First-principles data

| Formula | Space group | Method | Remark | Result |
|---|---|---|---|---|
| Ba5Bi3F | I4/mcm | hybrid DFT (HSE06) | with a line 76% as strong at 69 cm⁻¹ | position of the strongest Raman peak (HSE06) 131 cm^-1 |
| SrSn3Te4 | R-3m | hybrid DFT (HSE06) | - | position of the strongest Raman peak (HSE06) 66 cm^-1; Raman scattering efficiency of the strongest peak above 50 cm⁻¹ (HSE06) 16145.8 10⁻⁹ per cm and steradian; sum of HSE06 scattering efficiencies of all Raman peaks above 50 cm⁻¹ excluding longitudinal optical phonons 31548.0 10⁻⁹ per cm and steradian; strongest-peak-to-total Raman area ratio A_peak/A_total (HSE06) 51 %; highest zone-centre vibrational wavenumber from HSE06, excluding the LO shift 146 cm^-1 |
| GeVO4 | I4_1/amd | hybrid DFT (HSE06) | with a line 82% as strong at 363 cm⁻¹ | position of the strongest Raman peak (HSE06) 166 cm^-1 |
| Ag3Se4Cl | R3m | hybrid DFT (HSE06) | with a line 85% as strong at 265 cm⁻¹ | position of the strongest Raman peak (HSE06) 178 cm^-1 |
| InAl2N3 | Cmc2_1 | hybrid DFT (HSE06) | with a line 82% as strong at 444 cm⁻¹ | position of the strongest Raman peak (HSE06) 564 cm^-1 |
| lithium titanyl phosphate | Pnma | hybrid DFT (HSE06) | - | position of the strongest Raman peak (HSE06) 761 cm^-1; Raman scattering efficiency of the strongest peak above 50 cm⁻¹ (HSE06) 564.7 10⁻⁹ per cm and steradian; sum of HSE06 scattering efficiencies of all Raman peaks above 50 cm⁻¹ excluding longitudinal optical phonons 1152.5 10⁻⁹ per cm and steradian; strongest-peak-to-total Raman area ratio A_peak/A_total (HSE06) 49 %; highest zone-centre vibrational wavenumber from HSE06, excluding the LO shift 1163 cm^-1 |
| magnesium hexafluorozirconate | P312 | HSE06+D3 | - | position of the strongest Raman peak (HSE06) 586 cm^-1; Raman scattering efficiency of the strongest peak above 50 cm⁻¹ (HSE06) 18.8 10⁻⁹ per cm and steradian; sum of HSE06 scattering efficiencies of all Raman peaks above 50 cm⁻¹ excluding longitudinal optical phonons 42.4 10⁻⁹ per cm and steradian; strongest-peak-to-total Raman area ratio A_peak/A_total (HSE06) 44 %; highest zone-centre vibrational wavenumber from HSE06, excluding the LO shift 586 cm^-1 |
| NiHfF6 | R-3 | hybrid DFT (HSE06) | relaxed again into space group Fm-3m, with a volume 14% larger than its try's, with a line 85% as strong at 676 cm⁻¹ | position of the strongest Raman peak (HSE06) 253 cm^-1 |
| SrCdBiH | P4/nmm | hybrid DFT (HSE06) | with a line 65% as strong at 748 cm⁻¹ | position of the strongest Raman peak (HSE06) 96 cm^-1 |
| Li2NiTi4O4(PO4)4 | P-1 | hybrid DFT (HSE06) | - | position of the strongest Raman peak (HSE06) 709 cm^-1; Raman scattering efficiency of the strongest peak above 50 cm⁻¹ (HSE06) 477.7 10⁻⁹ per cm and steradian; sum of HSE06 scattering efficiencies of all Raman peaks above 50 cm⁻¹ excluding longitudinal optical phonons 1336.2 10⁻⁹ per cm and steradian; strongest-peak-to-total Raman area ratio A_peak/A_total (HSE06) 36 %; highest zone-centre vibrational wavenumber from HSE06, excluding the LO shift 1180 cm^-1 |
| perovskite TbGaO3 | - | hybrid DFT (HSE06) | with a line 78% as strong at 259 cm⁻¹ | position of the strongest Raman peak (HSE06) 510 cm^-1 |
| Fe2Ti2O7 | C2/m | hybrid DFT (HSE06) | with a line 96% as strong at 644 cm⁻¹ | position of the strongest Raman peak (HSE06) 158 cm^-1 |